First-principles data

With HSE06 ΔSCF on r2SCAN+rVV10 geometries, we obtain for a Zr atom (in C9H17N2Zr; bonded to 2 N and 5 C, and to 2 O of the surface) of the adsorbed product of the step O-H* + ZrCp(NMe2)3 → O-Zr(C5H5)(NMe2)2* + HNMe2 on surface-hydroxylated m-ZrO₂(-111) (4.5 OH_br/nm²) (areal coverage of 0.75 per square nanometer) (remark: not checked against measurements; the product may have lower forms; less sure for a transition metal in a compound) a core-level Zr 3d5/2 binding-energy shift (relative to Zr bonded to 3 N and 5 C in gaseous ZrCp(NMe2)3) of 0.23 eV.